Computed values

[binary-encounter-Bethe (BEB) theory on Hartree-Fock orbitals with an ωB97M-V threshold] gaseous MoOFCl, name: chlorofluorooxomolybdenum (remark: not checked against measurements; Hartree-Fock's electronic state may differ from DFT's): peak total electron-impact ionization cross section = 8.86 Å², electron energy at the peak of the ionization cross section = 90 eV
[binary-encounter-Bethe (BEB) theory on Hartree-Fock orbitals with an ωB97M-V threshold] gaseous SiH, name: silylidyne radical: peak total electron-impact ionization cross section = 5.00 Å²
[binary-encounter-Bethe (BEB) theory on Hartree-Fock orbitals with an ωB97M-V threshold] gaseous Si(OMe)3(OAc), name: (acetato)trimethoxysilane (remark: not checked against measurements): peak total electron-impact ionization cross section = 21.2 Å², electron energy at the peak of the ionization cross section = 89 eV
[binary-encounter-Bethe (BEB) theory on Hartree-Fock orbitals with an ωB97M-V threshold] gaseous AlMe3(thf), name: trimethyl(tetrahydrofuran)aluminium (remark: not checked against measurements): peak total electron-impact ionization cross section = 23.6 Å², electron energy at the peak of the ionization cross section = 73 eV
[binary-encounter-Bethe (BEB) theory on Hartree-Fock orbitals with an ωB97M-V threshold] gaseous Si(NMe2)3(OEt), name: tris(dimethylamino)(ethoxy)silane (remark: not checked against measurements): peak total electron-impact ionization cross section = 32.2 Å², electron energy at the peak of the ionization cross section = 78 eV
[binary-encounter-Bethe (BEB) theory on Hartree-Fock orbitals with an ωB97M-V threshold] gaseous Ti(NH2), name: amidotitanium (remark: not checked against measurements; Hartree-Fock's electronic state may differ from DFT's): peak total electron-impact ionization cross section = 7.49 Å², electron energy at the peak of the ionization cross section = 61 eV
[binary-encounter-Bethe (BEB) theory on Hartree-Fock orbitals with an ωB97M-V threshold] gaseous InCpMe2, name: (cyclopentadienyl)dimethylindium (remark: not checked against measurements): peak total electron-impact ionization cross section = 21.4 Å², electron energy at the peak of the ionization cross section = 72 eV
[binary-encounter-Bethe (BEB) theory on Hartree-Fock orbitals with an ωB97M-V threshold] gaseous ZnO, name: zinc monoxide (remark: not checked against measurements; its ionization threshold is unsure; spin-contaminated): peak total electron-impact ionization cross section = 4.35 Å², electron energy at the peak of the ionization cross section = 90 eV
[binary-encounter-Bethe (BEB) theory on Hartree-Fock orbitals with an ωB97M-V threshold] gaseous AlH2(NH2), name: amidodihydridoaluminium (remark: not checked against measurements): peak total electron-impact ionization cross section = 6.47 Å², electron energy at the peak of the ionization cross section = 65 eV
[binary-encounter-Bethe (BEB) theory on Hartree-Fock orbitals with an ωB97M-V threshold] gaseous RuF6, name: ruthenium hexafluoride (remark: not checked against measurements; its ionization threshold is unsure; Hartree-Fock's electronic state may differ from DFT's): peak total electron-impact ionization cross section = 8.73 Å², electron energy at the peak of the ionization cross section = 131 eV
[binary-encounter-Bethe (BEB) theory on Hartree-Fock orbitals with an ωB97M-V threshold] gaseous ZrCl4(thf), name: tetrachloro(tetrahydrofuran)zirconium (remark: not checked against measurements; Hartree-Fock's electronic state may differ from DFT's): peak total electron-impact ionization cross section = 26.2 Å², electron energy at the peak of the ionization cross section = 76 eV
[binary-encounter-Bethe (BEB) theory on Hartree-Fock orbitals with an ωB97M-V threshold] gaseous ClF, name: chlorine monofluoride (remark: not checked against measurements): peak total electron-impact ionization cross section = 4.04 Å², electron energy at the peak of the ionization cross section = 90 eV
[binary-encounter-Bethe (BEB) theory on Hartree-Fock orbitals with an ωB97M-V threshold] gaseous MoSCl3, name: trichlorosulfidomolybdenum (remark: not checked against measurements; Hartree-Fock's electronic state may differ from DFT's): peak total electron-impact ionization cross section = 15.9 Å², electron energy at the peak of the ionization cross section = 72 eV
[binary-encounter-Bethe (BEB) theory on Hartree-Fock orbitals with an ωB97M-V threshold] gaseous SnCl3(OAc), name: (acetato)trichlorotin (remark: not checked against measurements): peak total electron-impact ionization cross section = 18.2 Å², electron energy at the peak of the ionization cross section = 78 eV
[binary-encounter-Bethe (BEB) theory on Hartree-Fock orbitals with an ωB97M-V threshold] gaseous AlCl2(OPh), name: dichloro(phenoxo)aluminium (remark: not checked against measurements): peak total electron-impact ionization cross section = 21.5 Å², electron energy at the peak of the ionization cross section = 75 eV
[binary-encounter-Bethe (BEB) theory on Hartree-Fock orbitals with an ωB97M-V threshold] gaseous AsMe2(SMe), name: (methanethiolato)dimethylarsine (remark: not checked against measurements): peak total electron-impact ionization cross section = 16.7 Å², electron energy at the peak of the ionization cross section = 66 eV